First-principles data

| crystal | space group | case | method | remark | result |
|---|---|---|---|---|---|
| TaW3S7Te | P1 | neutral S vacancy (site 5 of 7), 24-atom cell, from the pure elements | DFT (LDA) | doubtful: it includes the strain energy of another functional's geometry | formation energy 3.70 eV |
| WMo2Se3Te3 | - | neutral Se-on-Te antisite (next to 2 Mo and 1 W) in a sheet, 27-atom cell | sX-LDA | doubtful | ionization potential (IP) 5.26 eV |